Simulation summary

| Crystal | Space group | System | Theory | Result |
|---|---|---|---|---|
| Al4 Co1 Ni2 Ru1 | No. 123 | neutral aluminum-on-cobalt antisite defect (Al_Co), 32 atoms/cell | DFT-PBEsol | density of states within about 0.4 eV of the Fermi energy 0.410 states/eV per atom; spin polarization around the Fermi energy -0.60 %; M_tot per cell 0.474 μB; highest spin moment of any atom 0.130 μB |
| Y2Ir3AuSi4 | C222 | neutral Au vacancy, 40-atom cell | hybrid DFT (HSE06) | density of states within about 0.4 eV of the Fermi energy 0.400 states/eV per atom |